Calculated properties

Crystal & Symmetry & System & Method & Remark & Mean transverse normal strain [%] \\
\hline
wurtzite ZnS & No. 186 & -3% strain applied along the [0001] axis & DFT-PBEsol & - & 0.791 \\
ZnTe & No. 216 & +1% strain applied along the [111] axis & DFT-PBEsol & doubtful & -0.190 \\
rhombohedral Al₄C₃ & - & +2.25% strain applied along the [0001] axis & DFT-PBEsol & - & -0.251 \\
GeSiC₂ & No. 115 & +0.5% strain applied along the [001] axis & DFT-PBEsol & - & -0.129 \\
theta-TaN & P-6m2 & +3% uniaxial strain along [0001] & DFT (r2SCAN) & - & -0.465 \\
hexagonal La₂O₃ & No. 164 & -3.6% strain applied along the [0001] axis & DFT-PBEsol & - & 0.953 \\
D022 Al₃Ti & - & +2% strain applied along the [110] axis & DFT-PBEsol & - & -0.210 \\
D022 Al₃Nb & - & -2% strain applied along the [110] axis & DFT-PBEsol & - & 0.246 \\
ZnKAs & No. 194 & +1% strain applied along the [0001] axis & DFT-PBEsol & - & -0.063 \\
Al₃AsSb₂ & No. 156 & +3% strain applied along the [0001] axis & DFT-PBEsol & - & -0.632 \\
ZnMgO₂ & No. 156 & +1.5% strain applied along the [0001] axis & DFT-PBEsol & - & -0.465 \\
GeSi3 & P3m1 & -1.5% uniaxial strain along [0001] & DFT (r2SCAN) & - & 0.204 \\